DFT results

Crystal; Symmetry; Method; Vibrational free energy at 50 K [meV atom⁻¹]; Vibrational free energy at 100 K [meV atom⁻¹]; Vibrational free energy at 200 K [meV atom⁻¹]; Vibrational free energy at 298 K [meV atom⁻¹]; Vibrational free energy at 600 K [meV atom⁻¹]; Vibrational free energy at 1000 K [meV atom⁻¹]
AsHgInSe; R3m; r2SCAN+rVV10; 21; 13; -17; -58; -228; -512
P4S13V2; P-1; r2SCAN+rVV10; 51; 49; 35; 13; -94; -293
FeGeRuTi; F-43m; r²SCAN; 42; 40; 29; 7; -100; -300
Dy4CrGa12; Im-3m; r²SCAN; 24; 19; -4; -39; -188; -447
CdI2-type Br2Co; -; r2SCAN+U+rVV10; 23; 18; -6; -41; -194; -456
GaInS3; P6_1; r²SCAN; 39; 35; 18; -9; -132; -355
Ca2Mn3O8; C2/m; r2SCAN+U; 75; 74; 68; 56; -16; -166
AsGeS; Pnna; r2SCAN+rVV10; 37; 33; 16; -12; -139; -366
BaCaO6SeSr; F-43m; r²SCAN; 61; 59; 47; 28; -68; -252
O8Sr2Zr3; C2/m; r²SCAN; 61; 59; 50; 32; -59; -236
As2BK3; C2/c; r2SCAN+rVV10; 33; 26; 1; -35; -188; -448
SrScO(BO3); Pnma; r²SCAN; 84; 82; 74; 60; -19; -175